## Mg4Au5Bi (space group P4/mmm)
DFT (r2SCAN) results
atomic volume: 19 Å3/atom

## ScZrAl2 (space group P4/mmm)
DFT (r2SCAN) results
atomic volume: 19 Å3/atom